First-principles data

Q: What does r²SCAN give for Sr3CuAg2As3 [R32]?
A: The density ρ is 5.804 g/cc, the mean distance to the closest neighbouring atom is 2.744 Å, the a is 7.617 Å, the lattice parameter c is 13.10 Å, the Cu–neighbour distance averaged over the 3 closest atoms is 2.406 Å and the Ag–neighbour distance averaged over the 3 closest atoms is 2.608 Å.

Q: What does r²SCAN give for tin carbide [P6_3mc, hexagonal]?
A: The density ρ is 6.747 g/cc, the mean distance to the closest neighbouring atom is 2.185 Å, the a is 3.569 Å, the lattice parameter c is 11.67 Å and the average distance from the Sn site to its 4 nearest neighbors is 2.186 Å.

Q: What does HSE06+D3 give for VNO5 [P4/nmm, tetragonal]?
A: The density ρ is 3.269 g/cc, the mean distance to the closest neighbouring atom is 1.411 Å, the a is 5.827 Å and the average distance from the N site to its 4 nearest neighbors is 1.357 Å.

Task: estimate the r²SCAN result for InGaNAs [P3m1, trigonal].
Answer: density ρ 5.977 g/cc, mean distance to the closest neighbouring atom 2.216 Å, a 3.767 Å, lattice parameter c 18.55 Å and average distance from the N site to its 4 nearest neighbors 2.198 Å